Simulation summary

r2SCAN+rVV10 run on (benzene)(1,3-cyclohexadiene)ruthenium adsorbed on bare β-Mo2N(001), coverage 0.69 per nm², intact (remark: partly dissociated, with a bond stretched by over 18%; the surface is metastable, as it has a lower form) finished: shortest bond from adsorbate Ru to surface Mo = 2.68 Å, shortest bond from adsorbate C to surface Mo = 2.26 Å, shortest bond from adsorbate H to surface Mo = 2.04 Å, largest change in Ru-C bond length on adsorption = 2.774 Å, largest change in C-C bond length on adsorption = 0.073 Å, largest change in C-H bond length on adsorption = 0.056 Å